{"compound": "Mo at the Σ9 (221)[1-10] symmetric tilt grain boundary in fcc Cu", "system": "substituting for Cu, 5.21 solute atoms per nm²", "method": "PBEsol + Landauer transport", "remark": "the same calculation in r2SCAN missed its lab check on pure metals' clean boundaries; the solute changed the boundary's structure; may not be converged", "excess specific resistance relative to the clean boundary [fΩ m²]": 0.719, "RA product [fΩ m²]": 0.965, "mean electron reflectivity [%]": 52.4, "Landauer conductance per unit cross-sectional area [×10¹⁵ S/m²]": 0.5429}